DFT results

Crystal	Symmetry	Method	K_0 [GPa]
Zr8Pt2AgAu	I4/mmm	EAM (force field)	119
E-phase NiSiTi	-	PET-OMAD-S (machine-learned potential)	172
Ni8B3C	P422	r2SCAN	275
CGa2Ru2Y	P4/mmm, no. 123	HSE06	176
MoSeTe	Pm, no. 6	HSE06+D3(BJ)	61
AgHg2InS4	I-42m, no. 121	PBEsol	62
RbZnSbCl6	P312	PBEsol	16
Al4LaSc5	P4/mmm, no. 123	PET-OMat-S (machine-learned potential)	57
HgPbS3SeSn2	Pm, no. 6	PBEsol	34
C2NbTi	R3m, no. 160	SevenNet-0 (machine-learned potential)	262
C2SiTa2V	I4mm, no. 107	PBEsol	212
GaPt2SbTi2	I-42d, no. 122	PBEsol	153
TaNb3P3N	Cm	PET-OMAD-S (machine-learned potential)	209
AgMgZn	P-6m2, no. 187	PBEsol	75
Pt2Se4Te2Ti	P-3m1, no. 164	rVV10	48
chalcopyrite silver aluminum selenide	I-42d, no. 122	r2SCAN	60